hydroxylated m-HfO2(-111) (2.3 terminal OH/nm², 2.3 bridging OH/nm²), full inhibitor layer of (dimethylamino)trimethylsilane (bound by SiMe3(NMe2) + H* → SiC3H9* + C2H7N), 1.31 nm² cell, 3.1 molecules per nm² / r2SCAN+rVV10 / mean length of the Si-O bonds to the surface 1.64 Å / mean Bader charge of a molecule's largest adsorbed fragment 0.83 e / change in the cell's dipole moment from the uninhibited surface (positive if its positive end points outward) 0.37 e Å